When CsBe2F5 (P4_132, No. 213) is calculated with r2SCAN, the total magnetic moment per atom is 0.0 μB/atom.

When hexagonal InGaO3 (P63/mmc) is calculated with r2SCAN+rVV10, the total magnetic moment per atom is 0.0 μB/atom.